Computed values

Calculations on intact adsorbed BCl3 on pristine copper (100) substrate (surface coverage 0.99 nm⁻²) with r²SCAN on r²SCAN+rVV10 geometries yield a work function after adsorption of 4.70 eV.